Computed values

Formula & Symmetry & System & Theory & Vibrational quantum of F for the lower of two modes orthogonal to the reaction coordinate (rigid host) [meV] & Higher F vibrational frequency ħω normal to the jump path in a rigid host lattice [meV] \\
\hline
NTa & P$\bar{6}$m2, No. 187 & diffusion of interstitial F, highest-lying saddle configuration for diffusion in 3D, fluorine neighboured by 3 N and 4 Ta, host nitrogen dislodged from lattice sites & r2SCAN meta-GGA & 59 & 86 \\